{"formula": "reaction Al(N(CH3)2)3* → Al(N(CH3)2)2* + N(CH3)2* on Al-terminated θ-CuAl2(001) precovered with 15.9 Al per nm²", "case": "1.83 nm² cell", "xc": "r2SCAN+rVV10//rev-vdW-DF2", "remark": "the same calculation in rev-vdW-DF2 missed its lab check on clean surfaces' barriers; the surface itself rearranges", "energy of the transition state relative to the gas-phase reactant [eV]": -2.22, "energy of the transition state less that on the clean surface, both relative to the gas [eV]": -0.39}
{"formula": "reaction NO* → N* + O* on Al/Cu-terminated η2-CuAl(001) (axes b < c < a)", "xc": "harmonic transition-state theory on rev-vdW-DF2", "remark": "this method missed its lab check on barriers", "log10 of the forward rate constant in s⁻¹ (200 °C)": 11.5, "log10 of the forward rate constant in s⁻¹ (300 °C)": 11.8, "log10 of the forward rate constant in s⁻¹ (400 °C)": 12.0, "log10 of the backward rate constant in s⁻¹ (300 °C, per site at unit coverages)": -9.8}
{"formula": "C_O with added H near the a-Al2O3/a-InGaZn4O7 interface", "case": "0.3 Å into the amorphous Al2O3 from interface 1", "xc": "HSE06 hybrid DFT", "remark": "one site in one model", "net spin moment (charge state +2) [μB]": 1, "largest Hirshfeld spin of one atom, on C (charge state +2) [μB]": 0.45}
{"formula": "the aqueous conversion of [Zr(C2O4)2(OH)(H2O)3]⁻ (dodecahedral, singlet, ligand bound by 4 carboxyl O) to [Zr(C2O4)2(OH)(H2O)2]⁻ (pentagonal bipyramidal, singlet, ligand bound by 4 carboxyl O)", "case": "balanced by liquid water; ligand, in any protonation state: oxalate", "xc": "r2SCAN-D4/SMD//B3LYP-D4 with no outer waters", "remark": "not checked against measurements", "standard Gibbs energy change at 25 °C [kJ/mol]": -10.3}
{"formula": "B_W substitutional defect in amorphous W36Si14N50", "case": "mean over sites", "xc": "RPBE on r2SCAN geometries", "remark": "not checked against measurements; a learned potential made the glass", "substitution energy (against bulk B and bulk W) [eV]": -0.36}
{"formula": "monoclinic HfO2", "case": "C substituting for O complexed with Ti substituting for Hf, charge -1, spin 1/2, on the O site with 4 Hf at a mean 2.20 Å, about C1 symmetry, nucleus: O with 3 Hf at 2.04 to 2.15 Å, 2.93 Å from the atom with the most spin", "xc": "HSE06 hybrid DFT", "remark": "this charge is never the stable one", "principal ¹⁷O hyperfine value (smallest in size) [MHz]": -4.42, "principal ¹⁷O hyperfine value (middle in size) [MHz]": -4.55, "principal ¹⁷O hyperfine value (largest in size) [MHz]": -16.5, "core-polarization part of the isotropic ¹⁷O hyperfine coupling [MHz]": 3.08}
{"formula": "amorphous GeSe", "case": "one H2 molecule, at one cell's bottleneck, in a ring of 9 Ge and 4 Se atoms, centred 1.87 Å from the nearest atom of the undisturbed glass, closest contact H to Se 2.27 Å", "xc": "r2SCAN+rVV10", "remark": "not checked against measurements; a learned potential made the glass", "barrier to permeation (highest point of the easiest path through the glass, relative to the free gas) [eV]": 0.73, "barrier to diffusion (highest point of the easiest path through the glass, relative to the lowest site) [eV]": 0.59, "zero-point correction to the barrier to permeation [eV]": 0.10}
{"formula": "an O vacancy with added N near the interface of amorphous HfO2 on amorphous In2O3", "case": "2.0 Å into the amorphous HfO2 from interface 1", "xc": "HSE06 hybrid DFT", "remark": "one site in one model; one charge is only metastable; the defect moves or rebonds away from this site; includes a wider rearrangement of the stack; this method missed its lab check", "transition level above valence band of amorphous In2O3 (+4/+3) [eV]": 2.28}
{"formula": "clean Al(111) surface", "case": "surface Al atom (bonded to 6 Al, and to O of the adsorbate; 0.4 Å above the adsorbate-free surface's top heavy atom) beside intact adsorbed AlMe2(OiPr), coverage 0.91 per nm²", "xc": "r2SCAN on r2SCAN+rVV10 geometries", "Bader charge of Al (ground state) [e]": 0.79, "Bader charge of Al (with the core hole, counting its charge) [e]": -0.41}
{"formula": "2H-WSe2", "sg": "P63/mmc", "case": "Cl on Se's site next to interstitial H, 2H polytype, at the measured lattice, charge 0, Cs symmetry, local vibrational mode: the 2nd highest of 3, a bend or wag of H across its bonds to W and Cl", "xc": "DFT (PBEsol)", "harmonic wavenumber [cm-1]": 741}
{"formula": "near-interface Ge dangling-bond defect backed by one Ge and two Si at SiO2 on relaxed Si0.25Ge0.75(001)", "case": "0.9 Å into the Si0.25Ge0.75 from interface 1, total charge 0, reaction: Ge-H → bare Ge + H on a nearby anion", "xc": "RPBE + transition-state theory with a kT/h prefactor", "remark": "one path at one site in one model; the same calculation in HSE06 missed its lab check", "log10 of the zero-point-corrected forward rate per second (at 125 °C)": -9.4, "log10 of the zero-point-corrected forward rate per second (at 400 °C)": -0.1}
{"formula": "the reaction SiH4* → SiH3* + H* on Ru(0001) precovered with 3.1 Me-amd per nm²", "case": "1.59 nm² cell, Me-amd: N,N'-dimethylacetamidinate", "xc": "harmonic transition-state theory on rev-vdW-DF2", "remark": "this method missed its lab check on clean surfaces' barriers; an adsorbed state may be short-lived; it may split as it lands", "log10 of the forward rate constant in s⁻¹ (200 °C)": 13.0, "log10 of the forward rate constant in s⁻¹ (300 °C)": 13.0, "log10 of the forward rate constant in s⁻¹ (400 °C)": 13.0}
{"formula": "clean m-ZrO2(-111)", "case": "C atom (in C2H5; bonded to 3 H and C) of the adsorbed product of the step ZnEt* → Zn* + Et* (earlier: ZnEt2 dissociates at its bond to Et), coverage 0.75 per nm²", "xc": "r2SCAN+rVV10", "remark": "the product may have lower forms", "shortest bond length C-H [Å]": 1.09, "longest bond length C-H [Å]": 1.11, "bond length C-C [Å]": 1.52, "height above the adsorbate-free surface's top heavy atom [Å]": 1.6}
{"formula": "A-type La2O3", "case": "Hf substituting for La complexed with a H interstitial defect, charge -1, spin 1/2, about Cs symmetry", "xc": "PBEsol on HSE06 geometries", "remark": "a lower, rearranged state exists; the cell is far too small for this state", "net spin on all the H atoms [electrons]": 0.00, "net spin on all the Hf atoms [electrons]": 0.00, "net spin on all the La atoms [electrons]": 0.57, "net spin on all the O atoms [electrons]": 0.42}
{"formula": "Al_Cd-doped wurtzite CdS (P63mc, 6.25% of Cd sites, 1.2×10²¹ cm⁻³)", "case": "periodic array of neutral dopants, at the undoped r2SCAN+rVV10 lattice, no spin-orbit coupling", "xc": "HSE06 on r2SCAN geometries", "remark": "this method missed its lab check", "optical effective mass of the electrons [m_e]": 0.475, "unscreened plasma energy [eV]": 1.90}
{"formula": "amorphous In-Ga-Zn-O (In:Ga:Zn = 10:1:1)", "case": "In atom (bonded to 5 O; 3.56 Å from the defect) at an O vacancy holding one H (charge +1; as H on metal; the missing O was bonded to 3 In and 1 Ga; nearest metals Ga at 1.9 Å, In at 2.3 Å, In at 2.5 Å, In at 2.8 Å and In at 3.5 Å)", "xc": "r2SCAN meta-GGA", "remark": "not checked against measurements; a learned potential made the glass; without the cell's charged background, about 0.2 eV higher per unit of positive charge; with the core hole its sign may differ", "initial-state In 1s binding-energy shift (relative to its element's mean in the defect-free film) [eV]": -0.02, "initial-state In 1s binding-energy shift (relative to the same atom without the defect) [eV]": 0.05}